Computed values

- wurtzite-phase GaN (0001) layer between two grounded Ti-terminated TiC (111) contacts, 8 cation planes thick, rock-salt TiC strained to fit the film, abrupt single-domain model, at the interface that the polarization points away from: r2SCAN+rVV10 (remark: not checked against measurements) areal density of contacts between nitrogen in the film and titanium in the electrode 11.4 per nm², shortest N(film)–Ti(electrode) distance 2.01 Å, average contact length d_avg from nitrogen in the film to titanium in the electrode 2.01 Å, areal density of contacts between gallium in the film and titanium in the electrode 34.2 per nm², shortest Ga(film)–Ti(electrode) distance 3.23 Å, average contact length d_avg from gallium in the film to titanium in the electrode 3.23 Å
- shorted capacitor of wurtzite Al0.67Sc0.33N (0001) on Ti-ended TiN(111) and under Ru(0001), 8 cation planes thick, ordered alloy with zigzag chains of the rarer cation, rock-salt TiN and hcp Ru strained to fit the film, abrupt single-domain model, polarized toward the top interface, at the interface that the polarization points away from: r2SCAN+rVV10 (remark: not checked against measurements; the bottom electrode is strained by up to 5.6%) areal density of contacts between nitrogen in the film and titanium in the electrode 25.3 per nm², shortest N(film)–Ti(electrode) distance 2.22 Å, average contact length d_avg from nitrogen in the film to titanium in the electrode 2.30 Å, areal density of contacts between aluminum in the film and titanium in the electrode 14.5 per nm², shortest Al(film)–Ti(electrode) distance 2.63 Å, average contact length d_avg from aluminum in the film to titanium in the electrode 2.87 Å